Simulation summary

MACE-MPA-0 (machine-learned potential) predicts that MgGe2O5 (P-1) has a Debye temperature from elastic constants of 604.8 K. EAM (force field) gives Co4Pt3Cu5 (Pmm2) a Debye temperature from elastic constants of 281.9 K. PBE gives ordered Hf0.5Ti0.5N (Pmmn) a Debye temperature from elastic constants of 565.3 K. PBE gives Zn4SO3 (P-43m) a Debye temperature from elastic constants of 379.1 K.